- SnSi₃ (space group P3̄m1), P = 3 GPa: PET-OMat-S (machine-learned potential) volume 23 Å³ per atom